* β-Ga2O3/β-AlIn0.25Ga0.75O3 on β-Ga2O3(001): a dielectric-dependent hybrid with spin–orbit coupling conduction band offset ΔEc (positive if lower in β-Ga2O3) 0.528 eV, computed Eg(β-Ga2O3) 5.04 eV, computed Eg(β-AlIn0.25Ga0.75O3) 5.71 eV
* In0.5Ga0.5P/In0.0625Al0.9375As0.6875P0.3125 on GaAs(001): HSE06 with spin–orbit coupling conduction band offset ΔEc (positive if lower in In0.5Ga0.5P) -0.120 eV, valence band offset ΔEv (positive if lower in In0.0625Al0.9375As0.6875P0.3125) 0.139 eV, computed Eg(In0.5Ga0.5P) 1.94 eV, computed Eg(In0.0625Al0.9375As0.6875P0.3125) 1.96 eV
* In0.1875Al0.0625Ga0.75N/In0.0625Ga0.9375N on GaN(10−10): HSE06 with spin–orbit coupling conduction band offset ΔEc (positive if lower in In0.1875Al0.0625Ga0.75N) 0.225 eV, computed Eg(In0.1875Al0.0625Ga0.75N) 2.71 eV, computed Eg(In0.0625Ga0.9375N) 2.99 eV
* β-AlGaO3/β-Ga0.75Al1.25O3 heterojunction grown on β-Ga0.75Al1.25O3(010): a dielectric-dependent hybrid with spin–orbit coupling conduction band offset ΔEc (positive if lower in β-AlGaO3) 0.213 eV, computed Eg(β-AlGaO3) 6.45 eV, computed Eg(β-Ga0.75Al1.25O3) 6.74 eV
* MgSe0.8125Te0.1875/ZnTe on ZnTe(001): HSE06 with spin–orbit coupling conduction band offset ΔEc (positive if lower in MgSe0.8125Te0.1875) 0.268 eV, valence band offset ΔEv (positive if lower in ZnTe) -1.26 eV, computed Eg(MgSe0.8125Te0.1875) 2.98 eV, computed Eg(ZnTe) 1.99 eV
* Ge/In0.375Al0.25Ga0.375As0.25P0.75 on Ge(110): HSE06 with spin–orbit coupling (remark: this method failed a lab check: barrier for electrons) conduction band offset ΔEc (positive if lower in Ge) 0.306 eV
* Ge0.3125Si0.6875/Ge0.53125Si0.46875 heterojunction grown on Ge(110): HSE06 with spin–orbit coupling conduction band offset ΔEc (positive if lower in Ge0.3125Si0.6875) 0.151 eV, valence band offset ΔEv (positive if lower in Ge0.53125Si0.46875) -0.107 eV, computed Eg(Si0.6875Ge0.3125) 0.853 eV, computed Eg(Si0.46875Ge0.53125) 0.897 eV
* In0.625Al0.125Ga0.25As/In0.3125Ga0.6875As on In0.375Al0.625As(001): HSE06 with spin–orbit coupling conduction band offset ΔEc (positive if lower in In0.625Al0.125Ga0.25As) -0.0143 eV, valence band offset ΔEv (positive if lower in In0.3125Ga0.6875As) -0.0169 eV, computed Eg(In0.625Al0.125Ga0.25As) 0.750 eV, computed Eg(In0.3125Ga0.6875As) 0.719 eV